Computed values

compound  space group  case  experimental value  method  result
Sr3Bi2O8  #166  -  -  DFT (r2SCAN)  electron effective mass m* 0.33 m_0
CaFeIrGe2  #119  (100)-plane biaxial strain: +1.5%, cell clamped out of plane  -  PBEsol+DMFT  max. long-lived d moment (PM state) 1.437 μB; maximum short-time (τ = 0) d-shell moment 2.145 μB; mass enhancement factor 2.472
BeCd4S5  #82  -  -  DFT (PBEsol)  theoretical lowest direct bandgap 1.512 eV
SnZrSe3Te  #6  -  -  rev-vdW-DF2  average DOS within approximately ±0.2 eV of the Fermi level 0.202 states/eV per atom
Pb4Sn2S3Se3  #8  -1% biaxial strain parallel to (100)  -  PET-OMAD-S (machine-learned potential)  atomic volume 26.2 Å³/atom
GaIn4AsBi4  #160  same cell size and shape as GaIn4AsSb4  -  DFT (PBEsol)  theoretical band gap 0.00 eV
Ta3W3Mo2  #71  [001] axis strained uniaxially by -1.2%  -  DFT (PBEsol)  average DOS within approximately ±0.2 eV of the Fermi level 0.468 states/eV per atom; energy relative to the unstrained structure 2.196 meV atom⁻¹; uniaxial stress (+ tensile, − compressive) -3.618 GPa
W2Ru3Ni  #8  -  -  hybrid DFT (HSE06)  atomic volume 13.8 Å³/atom
NpRh2Ge2  #139  -  -  HISS  net magnetic moment μ 0.84 Bohr magnetons per atom
CeNi  #221  -  CeNi (Cmcm): formation enthalpy -60.6 kJ/mol (298 K, high temperature calorimetry)  OFR2  E_f -0.16 eV per atom
Zr3NbIn2C2  #156  -  -  DFT (r2SCAN)  theoretical band gap 0.00 eV
SrZnAsH  #166  -  -  DFT (PBEsol)  electron effective mass m* 0.38 m_0